DFT results

gaseous InMe(NHMe), name: methyl(methylamido)indium
functional: ωB97M-V//ωB97X-D3(BJ)
In 5s AO contribution to the excess-electron MO (optimized anion): 35 %
In 5p AO contribution to the excess-electron MO (optimized anion): 30 %
C 2p AO contribution to the excess-electron MO (optimized anion): 18 %
fraction of the relaxed anion's excess-electron orbital outside the occupied free-atom shells: 6 %
r_rms of the extra electron's orbital in the relaxed anion: 2.2 Å

gaseous InF2(NH2), name: amidodifluoroindium
functional: ωB97M-V//ωB97X-D3(BJ)
In 5s AO contribution to the excess-electron MO (optimized anion): 41 %
In 5p AO contribution to the excess-electron MO (optimized anion): 25 %
F 2p AO contribution to the excess-electron MO (optimized anion): 12 %
N 2p AO contribution to the excess-electron MO (optimized anion): 9 %
fraction of the relaxed anion's excess-electron orbital outside the occupied free-atom shells: 8 %
r_rms of the extra electron's orbital in the relaxed anion: 1.9 Å

gaseous InCl(NMe2), name: chloro(dimethylamido)indium
functional: ωB97M-V//ωB97X-D3(BJ)
In 5s AO contribution to the excess-electron MO (optimized anion): 46 %
In 5p AO contribution to the excess-electron MO (optimized anion): 23 %
Cl 3p AO contribution to the excess-electron MO (optimized anion): 12 %
N 2p AO contribution to the excess-electron MO (optimized anion): 9 %
r_rms of the extra electron's orbital in the relaxed anion: 2.1 Å

gaseous InMe(NHtBu), name: (tert-butylamido)(methyl)indium
functional: ωB97M-V//ωB97X-D3(BJ)
In 5s AO contribution to the excess-electron MO (optimized anion): 35 %
In 5p AO contribution to the excess-electron MO (optimized anion): 30 %
C 2p AO contribution to the excess-electron MO (optimized anion): 19 %
fraction of the relaxed anion's excess-electron orbital outside the occupied free-atom shells: 6 %
r_rms of the extra electron's orbital in the relaxed anion: 2.2 Å